Simulation summary

Compound; Space group; Case; Method; Remark; Surface energy [J/m2]
WTiO4; Imm2; (100) surface, 6.0 Å film; r2SCAN; doubtful: it includes the strain energy of another functional's geometry; 0.6
rock-salt PbSe; Fm-3m; (001) surface, 9.1 Å film; PBE; doubtful: it includes the strain energy of another functional's geometry; 0.3
ZrNbCN; R3m; (11-20) slab, 8.0 Å slab; r2SCAN; doubtful: it includes the strain energy of another functional's geometry; 3.0
C54 TiGe2; Fddd; (001) surface, 8.8 Å film; r2SCAN; doubtful: it includes the strain energy of another functional's geometry; 1.7
chalcopyrite AgInSe2; I-42d; (110) surface, 10.7 Å film; r2SCAN; -; 0.3
titanium aluminide (TiAl); Pmmm; (1 1 0) slab, 7.1 Å slab; PBEsol; -; 1.6
CuInSSe; Cc; (0 1 0) slab, 12.2 Å slab; PBE; -; 0.3
CoNi2Si6; P-3m1; (11-20) slab, 7.6 Å slab; PET-OMat-S (machine-learned potential); -; 1.4
Ti4HgPbC2; P-6m2; (11-20) slab, 4.7 Å slab; r2SCAN; doubtful: it includes the strain energy of another functional's geometry; 2.0
wurtzite cadmium sulfide; P6_3mc; (10-10) slab, 7.1 Å slab; r2SCAN+D4; -; 0.5
SbTe2I; Pmma; (0 0 1) slab, 17.0 Å slab; PET-MAD-S 1.6 (machine-learned potential); -; 0.2
AlBN2; P3m1; (11-20) slab, 4.3 Å slab; PBE; -; 1.4
IrRh; Pmmm; (110) surface, 8.9 Å film; PET-OMAD-S (machine-learned potential); -; 2.4
CuFe; R-3m; (11-20) slab, 4.9 Å slab; PBEsol; -; 2.3
Ga3PAsSb; P3m1; (11-20) surface, 6.0 Å film; MACE-MPA-0 (machine-learned potential); -; 0.5
WZrSi2; Pmc2_1; (0 1 0) slab, 15.0 Å slab; SevenNet-0 (machine-learned potential); -; 2.1
HfWO4; Cmmm; (0 1 0) slab, 3.5 Å slab; PET-OMat-S (machine-learned potential); -; 1.5
W3Mo; Immm; (010) surface, 6.7 Å film; r2SCAN; doubtful: it includes the strain energy of another functional's geometry; 3.5
Pt3NiSi4; P2_1/m; (0 1 0) slab, 3.5 Å slab; r2SCAN; -; 1.3
Cu4TiS4; I-42m; (0 0 1) slab, 10.5 Å slab; WC; doubtful: it includes the strain energy of another functional's geometry; 0.3
IrRh5; C2/m; (1 0 0) slab, 19.9 Å slab; PBE; -; 2.1
PdNiGe2; Pmn21; (100) surface, 5.3 Å film; PBEsol; doubtful: it includes the strain energy of another functional's geometry; 1.3
YScN2; P4/mmm; (1 1 0) slab, 11.7 Å slab; AM05; doubtful: it includes the strain energy of another functional's geometry; 1.0
TiSiN2O; Cc; (0 1 0) slab, 8.7 Å slab; TPSS; doubtful: it includes the strain energy of another functional's geometry; 1.5
TaInSe2; P-6m2; (11-20) slab, 6.8 Å slab; SevenNet-l3i5 (machine-learned potential); -; 0.7
ordered Ta0.5Nb0.5N; Cmc2_1; (1 1 0) slab, 4.1 Å slab; PET-OMat-S (machine-learned potential); -; 2.5
ordered Cd0.5Zn0.5S; R3m; (11-20) slab, 8.0 Å slab; LAK; doubtful: it includes the strain energy of another functional's geometry; 0.5
ZnSiSe3; R3c; (11-20) surface, 6.5 Å film; MACE-MPA-0 (machine-learned potential); doubtful: the cells may differ in a second way, such as a distortion that only some of them made, so their differences needn't come from the stated change; 0.0
LiBaBi; P-6m2; (11-20) surface, 12.1 Å film; PBE+rVV10L; doubtful: it includes the strain energy of another functional's geometry; 0.7
TiVS2; Pmc2_1; (0 1 0) slab, 5.8 Å slab; PET-MAD-S 1.6 (machine-learned potential); -; 1.7
ordered Ga0.75Al0.25P0.75As0.25; Cm; (0 1 0) slab, 7.9 Å slab; PBE; -; 0.7
rhombohedral lithium niobate; R3c; (11-20) slab, 5.1 Å slab; MACE-MPA-0 (machine-learned potential); -; 0.8